Computed values

formula  symmetry  case  functional  remark  result
CaLuS₂  #194  -  MS2  -  density of states within about 0.2 eV of the Fermi energy 0.336 states/eV per atom
BaSrBiTaO₆  #146  -  SevenNet-0 (machine-learned potential)  -  cell volume per atom 15.8 Å3/atom
Li6SbAs  P4/mmm  1 + 1 superlattice  PBEsol  -  bulk modulus B_0 37 GPa
Ni₂AuSn  #63  -  PBEsol  without LO-TO splitting  highest-frequency Γ mode without LO–TO splitting 230 cm-1
SrCaC4N4S4  C2  -  r2SCAN  -  cell volume per atom 18.3 Å3/atom
LaBiAl₂O₆  #146  -  WC  doubtful: it includes the strain energy of another functional's geometry  heat of formation -2.77 eV atom⁻¹
PtZn₂Au  #123  -  r2SCAN+rVV10+SOC  -  calculated energy gap 0.00 eV
strontium aluminum niobate  #225  uniaxially strained by +1.6% along [110]  PBEsol  -  E(ε) − E(0) 2.583 meV atom⁻¹; uniaxial tensile stress (negative in compression) 4.391 GPa
Mg₃Rh₂Ir  #65  -  r2SCAN+rVV10  -  heat of formation -0.38 eV atom⁻¹
TaGa₂F₈  #12  -  r2SCAN+rVV10  without LO-TO splitting  highest-frequency Γ mode without LO–TO splitting 723 cm-1
scandium oxysulfide  #164  -  PET-OMat-S+D3(BJ) (machine-learned potential)  -  bulk modulus B_0 142 GPa
ordered Ge₀.₅Si₀.₅O₂  #65  ε_biax = +2% in the (001) plane, all other strains zero  r2SCANh  -  calculated E_g^dir 4.512 eV